Computed values

## LiPtGa$_{2}$ (Fm$\bar{3}$m), r2SCAN-relaxed structure
LAK + Boltzmann transport with a constant relaxation time results
remark: the same calculation in r2SCAN missed its lab check on Hall coefficients for a constant mean free path
ordinary weak-field Hall coefficient at 295 K (negative if electron-like): 1.57 ×10⁻¹⁰ m³/C

## amorphous InGaZnO4 (cooled at 270 K/ps), Ga atom (bonded to 4 O; 2.83 Å from the defect) at interstitial H (charge -1; as a hydroxyl; nearest metals Ga at 2.3 Å, Ga at 2.8 Å, In at 3.3 Å, In at 3.3 Å and In at 3.6 Å)
HSE06 on r2SCAN geometries results
remark: such values missed their lab check; a learned potential made the glass; metals trap two of the electrons, and in HSE06 such forms are almost never as stable as charge +1
quadrupole coupling C_Q of ⁷¹Ga: 32.4 MHz